According to r2SCAN, the hexagonal ZrTaB4 (11-24) surface (space group P6/mmm) has a work function φ of 4.0 eV. According to r2SCAN, tetragonal Y3Pa4C10 (space group I4/mmm) has a formation energy ΔE_cp relative to the most competing phases of 48 meV atom⁻¹, an E_coh per atom of 7.15 eV per atom and a total density of states (TDOS) at E_F of 0.50 per eV per atom. Measurements on ZrC (Fm-3m) find a work function of 3.8 eV. According to r2SCAN, the rock-salt ZrC (100) surface has a work function φ of 4.1 eV. According to r2SCAN+rVV10, I41/amd TiO2(101) on Pnma MoO3(100), fit 2 has a work of interfacial separation of 0.319 J/m², a shortest nearest-neighbour distance across the interface of 2.39 Å and an interfacial dipole shift of 0.635 eV. At the r2SCAN+rVV10 level, P-6m2 GaSe(0001) covered by Pnma MoO3(100) shows a work of interfacial separation of 0.180 J/m², a shortest nearest-neighbour distance across the interface of 3.11 Å and an interfacial dipole shift of 1.32 eV. At the r2SCAN level, tetragonal ZrCo2Si2 (space group I4/mmm) shows a formation enthalpy of -0.7 eV per atom. According to HSE06 + spin-orbit coupling, an InxAl1−xAs (x = 0.625)/Al0.25Ga0.75As0.0625Sb0.9375 heterostructure on InP(001) has a CBO (Al0.25Ga0.75As0.0625Sb0.9375 − In0.625Al0.375As) of 0.579 eV, a VBO (In0.625Al0.375As − Al0.25Ga0.75As0.0625Sb0.9375) of -0.870 eV, a theoretical band gap of In0.625Al0.375As of 1.15 eV and a theoretical band gap of Al0.25Ga0.75As0.0625Sb0.9375 of 0.857 eV. At the r2SCAN+rVV10 with HSE06 band edges level, a film of Fm-3m MgS(100) on F-43m ZnS(110) shows a VBO (MgS − ZnS) of -0.339 eV and a CBO (MgS − ZnS) of 0.0915 eV. According to r2SCAN+rVV10 with HSE06 band edges, an I4_1md NbP(001)/Fd-3m Ge(110) Schottky contact, coincidence cell 2 (remark: this method failed a lab check: a barrier's change between two metals on one substrate) has an electron barrier height of 0.792 eV and a hole barrier height of -0.121 eV. According to dielectric-dependent PBE0, the GaN/a-Be2La2O5 interface (remark: a learned potential made the glass) has a theoretical electronic band gap of the insulating layer of 5.90 eV. At the r2SCAN+rVV10 level, Ia-3 In2O3(110) covered by Cmcm NiB(010) (remark: this method failed a lab check: work of separation) shows a work of interfacial separation of 1.35 J/m². According to r2SCAN+rVV10 with HSE06 band edges, a film of F-43m GaP(110) on Ia-3 Gd2O3(110) (remark: 4f levels left out) has a VBO (GaP − Gd2O3) of 2.93 eV and a CBO (GaP − Gd2O3) of -0.246 eV.